First-principles data

According to PBEsol ΔSCF on r2SCAN+rVV10 geometries, a Mo atom (in Cl3Mo; bonded to 3 Cl, and to 2 O of the surface) of the adsorbed product of the step O-H* + O-MoCl4* → (O)2MoCl3* + HCl (earlier: MoCl5 binds at O-H and loses Cl as HCl) on amorphous SiO2 with 4.1 OH per nm² (coverage 0.69 per nm²) (remark: its lab check passed, but had no case like this; one small patch, and a learned potential made the glass; the surface is metastable, as it has a lower form; its calibration, in a metal, may not carry over; the product may have lower forms; less sure, as electrons probably drifted into a level that the hole pulls down; about the mean of a spin-split line; functionals disagree widely; less sure for a transition metal in a compound) has a BE(Mo 3d5/2) relative to E_vac of the surface prior to adsorption (single-line experimental calibration) of 238.13 eV.
At the LAK ΔSCF on r2SCAN geometries level, a Mo atom (bonded to 1 O at 2.38 Å, 1 B at 2.44 Å and 9 Mo at 2.61 to 3.19 Å; bonded to the added B; in the electrode's outer plane) at interstitial B (1.7 Å into the amorphous SiO2 from the electrode's outer plane) in a stack of amorphous SiO2 capacitor with Mo(110) electrodes and 1.8 excess O atoms per nm² (remark: atoms' shifts narrowly missed their lab check; one small model of the interface; the stack has a lower, rebuilt form; includes a wider rearrangement of the stack) shows a Fermi-level-referenced Mo 3d5/2 binding energy (calibrated with one measured line) of 228.02 eV and a Mo 3d core-electron binding energy (CEBE) minus its mean inside the electrode without the defect of -0.10 eV.